Computed values

orthorhombic ruthenium germanide (Ru₂Ge) (space group Immm, #71) by AM05 => v_t (polycrystal) 2.178 km s⁻¹, θ_D from elastic constants 304.2 K
orthorhombic Ag₂GeSiSe₄ (space group Fmm2, #42) by DFT (PBEsol) => v_t (polycrystal) 1.594 km s⁻¹, θ_D from elastic constants 185.2 K